Computed values

1. NiAs-type MgTe(10-10), 14.7 Å thick film: GGA-PBE surface energy 0.4 J/m^2